First-principles data

Nb2O5 (No. 172) by r2SCAN => crystallographic density Dx 3.93 g/cc, ΔE vs. competing phases 105 meV per atom, E_coh 6.65 eV/atom; vs experiment: Nb2O5 (phase not stated): density = 4.47 g/cm³ (theoretical (fully dense)), cohesive energy = 6.79 eV per atom
Ta3W2Sn2 (No. 139) by r2SCAN => crystallographic density Dx 14.47 g/cc, E_coh 6.54 eV/atom, density of states at the Fermi energy 0.591 per eV per atom
CuCd(OH)Cl2 (No. 164) by r2SCAN+rVV10 => crystallographic density Dx 4.39 g/cc, ΔE vs. competing phases 111 meV per atom, E_coh 3.22 eV/atom
Y2AgAuO4 (No. 187) by r2SCAN => crystallographic density Dx 6.88 g/cc, ΔE vs. competing phases 51 meV per atom, E_coh 5.70 eV/atom
Rb2Mg17Te18 (No. 115) by r2SCAN+rVV10 => crystallographic density Dx 3.81 g/cc, ΔE vs. competing phases 47 meV per atom, E_coh 3.12 eV/atom, density of states at the Fermi energy 0.05 per eV per atom
Ag13Te (No. 63) by r2SCAN+rVV10 => crystallographic density Dx 10.15 g/cc, ΔE vs. competing phases 11 meV per atom, E_coh 3.13 eV/atom, density of states at the Fermi energy 0.26 per eV per atom
Ni6Cu3Ga2Si (P-3m1) by r2SCAN => crystallographic density Dx 8.82 g/cc, ΔE vs. competing phases 34 meV per atom, E_coh 4.43 eV/atom, density of states at the Fermi energy 0.33 per eV per atom
Y4C2Se (No. 166) by rev-vdW-DF2 => crystallographic density Dx 5.06 g/cc, ΔE vs. competing phases 19 meV per atom, density of states at the Fermi energy 0.43 per eV per atom
CaNb2Se4 (No. 60) by r2SCAN => crystallographic density Dx 5.66 g/cc, ΔE vs. competing phases 47 meV per atom, E_coh 4.94 eV/atom
Mg2Ni3Pt (No. 194) by r2SCAN => crystallographic density Dx 8.44 g/cc, ΔE vs. competing phases 28 meV per atom, E_coh 4.20 eV/atom, density of states at the Fermi energy 0.55 per eV per atom
Ni3GaSi5 (No. 44) by PBEsol => crystallographic density Dx 5.42 g/cc, ΔE vs. competing phases -7 meV per atom, density of states at the Fermi energy 0.22 per eV per atom
VSi2O6 (No. 2) by r2SCAN+U => crystallographic density Dx 3.03 g/cc, ΔE vs. competing phases 20 meV per atom
cubic CsCdBr3 by r2SCAN+rVV10 => crystallographic density Dx 4.86 g/cc, ΔE vs. competing phases 18 meV per atom, E_coh 2.79 eV/atom; vs experiment: CsCdBr3 (hexagonal, P63/mmc): density = 4.77 g/cm³
W3F16 (No. 2) by r2SCAN+rVV10 => crystallographic density Dx 5.57 g/cc, ΔE vs. competing phases 45 meV per atom, E_coh 4.86 eV/atom
PdRuF6 (R-3) by r2SCAN => crystallographic density Dx 5.09 g/cc, ΔE vs. competing phases -49 meV per atom, E_coh 3.74 eV/atom
Cu2Ga2Te3Se (C2) by r2SCAN+rVV10 => crystallographic density Dx 5.92 g/cc, ΔE vs. competing phases 12 meV per atom, E_coh 3.42 eV/atom